First-principles data

[HISS] ScSbCr2O6 in R3 (remark: not the ground state): largest local magnetic moment (spin contribution) = 2.603 μB
[N12-SX] FeAuF6 in R-3, under biaxial strain of +1.6% in the (10-10) plane, other dimensions fixed: largest local magnetic moment (spin contribution) = 4.142 μB